1. tetragonal SrMg₂In₉ in No. 123, In_Mg×, relative to the pure elements, supercell of 24 atoms: PBEsol formation enthalpy 0.28 eV
2. orthorhombic Cd₂HgZnSe₄ in No. 38: optPBE-vdW computed E_LUMO − E_HOMO 0.105 eV
3. Be2ZnSe3 in Cc, S substituting for Se (site 1 of 3), 1 in 18: r2SCAN substitutional energy -0.42 eV
4. tetragonal VPt₁₂Pd₃ in No. 123: rev-vdW-DF2 DOS within ~0.4 eV of E_F 1.363 states/eV per atom
5. In4GaTe3Se2 in R3m, (010) surface, 6.3 Å film: LDA vacuum work function 4.56 eV
6. monoclinic GaAlSTe₂ in No. 9: MS2 computed E_g 2.22 eV
7. KPbBi in P63mc, (10-10) surface, 4.0 Å film: MVS computed direct band gap 0.783 eV
8. cubic MgO in No. 225, Sn_Mg, on 1 of 16 sublattice sites: SevenNet-0+D3(BJ) (machine-learned potential) substitutional energy 6.28 eV